Computed values

DD-RSH-CAM predicts that the point defect Nb_Hf in zircon-type hafnium orthosilicate has a distance from the Nb atom to its nearest neighbour, O (charge +1) of 2.04 Å, a displacement of the Nb atom from the lattice site (charge +1) of 0.00 Å, a distance from the Nb atom to its nearest neighbour, O (charge 0) of 2.13 Å, a displacement of the Nb atom from the lattice site (charge 0) of 0.00 Å, a distance from the Nb atom to its nearest neighbour, O (charge -1) of 2.11 Å and a displacement of the Nb atom from the lattice site (charge -1) of 0.18 Å.
r2SCAN+rVV10 gives the reaction Si-H* + SiHCl3 → Si-SiHCl2* + HCl on (110) face of silicon in which every outermost atom carries one hydrogen atom (1.25 nm² cell) a length of the new Si-Si bond in the product of 2.36 Å.
DFT-PBEsol predicts that the asymmetric 88° grain boundary (0 -1 1)/(2 3 -1) in δ-Ni2Si (remark: not checked against measurements) has a grain boundary energy of 0.62 J/m².
RPBE//rev-vdW-DF2 gives an adlayer of HCOO on Ru(10-15) (1.35 nm² cell) a mean formation energy per adsorbate (0.7 per nm², against H2O(g), CH4(g) and H2(g)) of 0.80 eV, a mean formation energy per adsorbate (3.0 per nm², against H2O(g), CH4(g) and H2(g)) of 0.94 eV, a mean formation energy per adsorbate (4.4 per nm², against H2O(g), CH4(g) and H2(g)) of 1.18 eV, a mean formation energy per adsorbate (5.9 per nm², against H2O(g), CH4(g) and H2(g)) of 1.35 eV, a mean formation energy per adsorbate (6.6 per nm², against H2O(g), CH4(g) and H2(g)) of 1.59 eV and a mean formation energy per adsorbate (7.4 per nm², against H2O(g), CH4(g) and H2(g)) of 1.78 eV.
PBE0-D3(BJ)//ωB97X-D3(BJ) predicts that gaseous SiBr4 (name: silicon tetrabromide) has a vertical ionization energy of 10.30 eV and an adiabatic ionization energy of 10.13 eV.
r2SCAN+rVV10 gives one H2O molecule in a-SiCN:H (39 at.% H, Si₃₆N₂₂C₂₈H₅₄) (at one cell's lowest site, centred 2.17 Å from the nearest atom of the undisturbed glass, closest contact H to N 1.88 Å, at rest) (remark: the glass is a bond-switching model; for the intact gas, which may also react with the glass) a Bader charge of the molecule of -0.03 e, a longest bond length in the molecule of 0.990 Å, a largest displacement of an atom of the glass of 0.48 Å and a strain energy of the glass of 0.06 eV.
r2SCAN-D4//ωB97X-D3(BJ) predicts that the fragmentation of an isolated Rh(OAc)₂ molecule into Rh(OAc)⁻ and OAc upon electron attachment (remark: not checked against measurements; a ground state's spin is unsure) has a thermochemical threshold energy at 0 K of 2.95 eV.
harmonic transition-state theory on r2SCAN+rVV10//rev-vdW-DF2 gives AlI(ads) → Al(ads) + I(ads) on Al₃Ta(110) (Al termination) (remark: the same calculation in rev-vdW-DF2 missed its lab check on barriers; the surface itself rearranges; the saddle has no imaginary mode on a rigid slab) a log10 of the forward rate constant in s⁻¹ (200 °C) of 11.9, a log10 of the forward rate constant in s⁻¹ (300 °C) of 12.0 and a log10 of the forward rate constant in s⁻¹ (400 °C) of 12.2.
ωB97M-V/SMD//B3LYP-D4 with no outer waters predicts that [HfF(OH)₃(H₂O)₂] dissolved in water (distorted octahedral, singlet) has a HOMO energy of -10.765 eV, a LUMO energy (may be a diffuse state) of 0.604 eV, a continuum solvation energy of -186.5 kJ/mol and a dipole moment of 13.91 D.
DFT (LDA) predicts that tetragonal (P42/nmc) ZrO2 with La on 6.25% of the cation sites, Ga on 6.25% of the cation sites and compensating vacancies on 3.12% of the O sites (stress-free, one quasi-random Zr28La2Ga2O62 cell) (remark: not checked against measurements) has a shortest edge of the pseudocubic cell of 5.065 Å, a middle edge of the pseudocubic cell of 5.107 Å and a longest edge of the pseudocubic cell of 5.108 Å.
r2SCAN+rVV10 predicts that a freestanding (1̄11)-oriented monoclinic HfO₂ (P21/c) thin film with a thickness of 8 cation layers (with 4 H2O taken up on each face per 44 Å² cell) (remark: not checked against measurements; some molecules are loosely bound and turn easily; sensitive to the arrangement of H; the k-mesh can miss a band edge) has an ionisation energy (mean of both faces) of 5.49 eV, an electron affinity (mean of both faces) of 0.89 eV and a theoretical band gap (counting any surface states) of 4.60 eV.
r2SCAN+rVV10 gives Si2H6 adsorbed on bare Si0.5Ge0.5(100), with buckled dimers (p(2×2)) (coverage 0.82 per nm², intact) (remark: this method missed its lab check; one random arrangement of the alloy; at best metastable, as a reacted form is lower in r2SCAN+rVV10) an adsorption energy (negative if bound) of -0.63 eV.
PBE0-D3(BJ)//ωB97X-D3(BJ) predicts that the gas-phase ion-pair formation e⁻ + InHMe → InH⁺ + CH3⁻ + e⁻ (remark: not checked against measurements) has a thermochemical threshold energy at 0 K of 9.15 eV.
a collision-limit estimate on r2SCAN-D4//PBE0-D3(BJ) gives the gas-phase reaction W(C2Me2)(CO)5 → W(C2Me2)(CO)4 + CO (C2Me2: 2-butyne) (remark: not checked against measurements) a log10 of an upper bound on the high-pressure rate constant in s⁻¹ (200 °C) of 6.9, a log10 of an upper bound on the high-pressure rate constant in s⁻¹ (300 °C) of 8.7 and a log10 of an upper bound on the high-pressure rate constant in s⁻¹ (400 °C) of 9.9.
r2SCAN+rVV10 predicts that Mo(NMe2)4 adsorbed on bare β-Mo2N(001) (coverage 0.69 per nm², intact) (remark: the surface is metastable, as it has a lower form) has a deformation energy of the surface of 1.00 eV, a deformation energy of the adsorbate of 4.36 eV, an interaction energy of the deformed adsorbate and surface of -9.66 eV and a nonlocal dispersion term of the adsorption energy of -1.43 eV.
scalar-relativistic r2SCAN predicts that a free pair of neutral tin and xenon atoms (lowest electronic state found) has an energy of the next electron configuration found above the lowest (0.35 Å apart) of 0.64 eV, an energy of the next electron configuration found above the lowest (0.45 Å apart) of 0.98 eV, an energy of the next electron configuration found above the lowest (0.6 Å apart) of 0.28 eV, an energy of the next electron configuration found above the lowest (0.7 Å apart) of 0.02 eV, an energy of the next electron configuration found above the lowest (0.8 Å apart) of 0.07 eV and an energy of the next electron configuration found above the lowest (0.9 Å apart) of 0.19 eV.